According to LDA, the (001) Cs2IrOCl5 surface in Cmcm, #63 (slab thickness = 12.9 Å) has a largest local spin magnetic moment μ_spin of 0.946 Bohr magnetons. At the r²SCAN+rVV10 level, In substituting for Pt in Ba4PtO6 in R-3c (1 in 4) shows a largest local spin magnetic moment μ_spin of 0.122 Bohr magnetons. According to r2SCAN, TlMo2O2Cl7 in P-1 has a largest local spin magnetic moment μ_spin of 0.868 Bohr magnetons. According to HSE06, the (100) InMnF3 surface in Ama2, #40 (slab thickness = 6.1 Å) (remark: not the ground state) has a largest local spin magnetic moment μ_spin of 4.360 Bohr magnetons. At the HSE06 level, Na2CoSe2 in Ibam (remark: not the ground state) shows a largest local spin magnetic moment μ_spin of 2.482 Bohr magnetons. At the LDA level, Na2ScCrO4 in P2/m, #10 shows a largest local spin magnetic moment μ_spin of 2.975 Bohr magnetons. At the HSE12s level, RaCrS2 in P4/nmm, #129 shows a largest local spin magnetic moment μ_spin of 3.498 Bohr magnetons. According to r²SCAN+rVV10, manganese disulphide in P-3m1, #164 has a largest local spin magnetic moment μ_spin of 3.112 Bohr magnetons and an orbital part of the moment on the most strongly magnetic element of -0.001 Bohr magnetons. As measured, MnS2 (Pa-3) has an ordered moment of 5 μB (for Mn, 4.2 K). According to PBEsol, the point defect H(i)^0 in BaSrSe2O6 in R-3, #148 (periodic cell with 30 atoms) (remark: doubtful: differences from other cells or methods may come from unequal k-meshes, smearings or other settings) has a largest local spin magnetic moment μ_spin of 0.158 Bohr magnetons. At the r2SCAN level, the point defect Cr(Si) (site 3 of 4) in SnSi2N4 in Pm, #6 (1 out of 8) (remark: doubtful: two programs disagree under PBEsol) shows a largest local spin magnetic moment μ_spin of 1.846 Bohr magnetons. According to LDA, the point defect Pb(Zn) in chalcopyrite zinc silicon diphosphide in I-42d, #122 (1 out of 8) has a largest local spin magnetic moment μ_spin of 0.000 Bohr magnetons. According to HSE06, AgCu4F8 in C2/m, #12 has a largest local spin magnetic moment μ_spin of 0.689 Bohr magnetons. At the SOGGA level, Sr3CoPtO6 in R-3c, #167 shows a largest local spin magnetic moment μ_spin of 2.498 Bohr magnetons. At the r²SCAN+rVV10 level, Cs2P2MnSe6 in P21/c, #14 shows a largest local spin magnetic moment μ_spin of 4.544 Bohr magnetons. At the HSE12s level, the (10-10) surface of Ag2CrO2 in P-3m1 (7.6 Å film) shows a largest local spin magnetic moment μ_spin of 2.641 Bohr magnetons. At the HSE06 level, GdMnSb2O8 in P2, #3 shows a largest local spin magnetic moment μ_spin of 6.908 Bohr magnetons. According to HSEsol, an isolated sheet of MnTa2F12 in P-1, #2 (number of layers: 1) has a largest local spin magnetic moment μ_spin of 4.448 Bohr magnetons. At the PBEsol level, a (110)-cut slab of Mg2Sc2MnS6 (thickness t ≈ 10 Å (ordered-cell indices), Te substitution at the outermost S sites) shows a largest local spin magnetic moment μ_spin of 4.159 Bohr magnetons. At the LDA level, La3NiInS7 in P63, #173 (remark: not the ground state) shows a largest local spin magnetic moment μ_spin of 1.153 Bohr magnetons. At the HISS level, the (311) L12 CrPt3 surface (slab thickness = 3.5 Å) (remark: doubtful: the result may have an error that comes from the set-up or the analysis) shows a largest local spin magnetic moment μ_spin of 3.734 Bohr magnetons. According to HSE06, dysprosium oxysulfide in P-3m1, #164 has a largest local spin magnetic moment μ_spin of 4.929 Bohr magnetons. When it is measured, the ordered moment is 4.41 μB (for Dy, 1.5 K). At the r2SCAN level, the (010) double perovskite Sc2MnNiO6 surface (slab thickness = 5.3 Å) (remark: not the ground state) shows a largest local spin magnetic moment μ_spin of 2.537 Bohr magnetons. According to HSE06, the (010) Mn2TiS4 surface in C2/m, #12 (slab thickness = 4.9 Å) (remark: doubtful: the result may owe much to the strain of another method's geometry) has a largest local spin magnetic moment μ_spin of 4.205 Bohr magnetons. According to r2SCAN, HfZrTaTiO8 in P2, #3 has a largest local spin magnetic moment μ_spin of 0.823 Bohr magnetons and a mixing energy relative to Hf2TaTiO8 and Zr2TaTiO8 in the C222 structure of 0.659 meV/atom.